First-principles data

Within MACE-MPA-0 (machine-learned potential), GePt<sub>2</sub>Si (space group Pmc2<sub>1</sub>) is found to have a volume of 16 Å³ per atom.

AsB<sub>3</sub>Sb<sub>2</sub> (space group I-4m2) was studied in MACE-MPA-0 (machine-learned potential), where its volume equals 17 Å³ per atom.

Within PBE, AuSn<sub>2</sub>Zn<sub>2</sub> (space group Ccc2) (uniaxial strain ε = +1.5% along [010]) is found to have a volume of 22 Å³ per atom.

Within MACE-MPA-0 (machine-learned potential), Pt10AuAlP2 (space group Pmmm) (+2.25% biaxial strain in the (001) plane) is found to have a volume of 16 Å³ per atom.